rhombohedral AlIn3PSb3 (R3m), constrained to the AlIn3AsSb3 lattice; PBEsol (remark: doubtful: the gap is so narrow that the bands may be crossed or inverted); computed smallest direct gap 0.146 eV